| Formula | Symmetry | Case | Method | Result |
|---|---|---|---|---|
| luzonite Ga3AlAs4 | P-43m | W on Ga's site, an ordered alloy | r²SCAN with HSE06 band edges | no-phonon line energy for hole trapping by the defect in charge state 0 0.98 eV; reorganization energy for hole capture by the q = 0 defect 0.06 eV; PL band width W(300 K) for hole capture by the 0 state 0.13 eV |
| bare Ru(10-10) | - | ordered monolayer of the carboxylic acid C5H10O2 (R-COOH → RCOO* + ½ H2, R = butyl), 3.49 molecules per nm², 2 per cell | rev-vdW-DF2 | number of gauche torsions along the tails, N_g 0 per cell; mean number of surface anchoring bonds 2 per molecule; average O–Ru bond length (molecule–surface) 2.07 Å |